| crystal | symmetry | functional | calculated band gap [eV] |
|---|---|---|---|
| Ag6InSn | P-6m2 | r2SCAN | 0.00 |